DFT results

PBEsol on rescaled r2SCAN geometries predicts that a free-standing (111) nanofilm (thickness 0.78 nm) of ruthenium aluminide (space group Pm-3m, No. 221) (ordered array of 6.5 oxygen adatoms per nm² on the upper face of 9 atomic layers ending in aluminum on both sides) has a density of states at the Fermi level (per atom of the conductor) of 0.551 states/(eV atom).
HISS gives missing O atom near the interface of amorphous HfO2 with amorphous In3GaZn2O8 (in the amorphous HfO2, 0.1 Å away from interface 1) (remark: one site in one model; one charge is only metastable; a lower structure may be missing; the same calculation in HSE06 missed its lab check) a transition level above valence band of amorphous In3GaZn2O8 (+2/0) of 4.03 eV.